Simulation summary

When trigonal MoNbS3Se (P3m1, #156) is calculated with GFN1-xTB (tight binding), the lowest zone-center optical phonon frequency (negative if imaginary) is 11.01 cm^-1. When tetragonal ordered Ga0.2Sc0.8N (I4/m, #87) is calculated with GGA-PBEsol, the lowest zone-center optical phonon frequency (negative if imaginary) is 100.0 cm^-1, the average high-frequency dielectric constant is 10.75 and the mean long-wavelength refractive index is 3.278. When tetragonal ordered Sn0.5Ge0.5Te (P4/mmm, #123) ((100) plane strained biaxially by +2%) is calculated with PET-OMat-S (machine-learned potential), the lowest zone-center optical phonon frequency (negative if imaginary) is -113.1 cm^-1. We ran PET-OMAD-S (machine-learned potential) on trigonal Si5Sn (P3m1, #156) ((0001) plane strained biaxially by +1.2%) and found that its lowest zone-center optical phonon frequency (negative if imaginary) is 58.65 cm^-1.